Q: What does MEAM (force field) give for CoFe7 (P2/m)?
A: The bulk elastic modulus is 183 GPa.